Ca4P2ClBr (P2/m), on the lattice of Sr4P2ClBr by DFT (r2SCAN) → nearest-neighbor distance averaged over all atoms 3.045 Å, avg. NN distance at the Ca site (6 neighbors) 3.160 Å